{"compound": "bare TiN(100)", "system": "Mo(CO)6 adsorbed on a full inhibitor layer of isopropanol (bound by iPrOH → C3H7O* + ½ H2; 5.0 per nm²), 1.78 nm² cell", "method": "transition-state theory on optB88-vdW//r2SCAN+rVV10", "remark": "not checked against measurements; its electronic state is in doubt; with estimated vibrations", "log10 of the rate constant of molecular desorption in s⁻¹ (150 °C)": 11.4, "log10 of the rate constant of molecular desorption in s⁻¹ (250 °C)": 12.4, "log10 of the rate constant of molecular desorption in s⁻¹ (350 °C)": 13.0}